Calculated properties

formula; symmetry; case; method; remark; top zone-centre optical mode [cm^-1]
YCl; R-3m; -; DFT-r2SCAN; without LO-TO splitting; 257
trigonal SnHfS₄; P3m1, No. 156; +4.5% uniaxial strain along [1-100], other dimensions held; HSE06+D3; without LO-TO splitting; 354
PtTe2; P-3m1; +1% uniaxial strain along [11-20], other dimensions held; DFT-r2SCAN; without LO-TO splitting; 167
rhombohedral AlFBrI; R3m, No. 160; on the lattice of ScFBrI; r2SCAN+D3(BJ); without LO-TO splitting; 367
orthorhombic GeHfO₄; Cmmm, No. 65; -; vdW-DF; without LO-TO splitting; 761
rhombohedral GaPtCa₂O₆; R3̄, No. 148; -; MACE-MPA-0 (machine-learned potential); without LO-TO splitting; 646
tetragonal Re₂V; I4/mmm, No. 139; -; DFT-r2SCAN; without LO-TO splitting; 295
trigonal Ga₂ZnAg₂; P3̄m1, No. 164; -; MACE-MPA-0 (machine-learned potential); without LO-TO splitting; 178